Calculated properties

| formula | system | functional | remark | energy of the electron-impact ionisation cross-section maximum [eV] |
|---|---|---|---|---|
| gaseous SnF4(SMe2) | name: (dimethyl sulfide)tetrafluorotin | binary-encounter-Bethe (BEB) theory on G0W0 levels//ωB97X-D3(BJ) | not checked against measurements | 90 |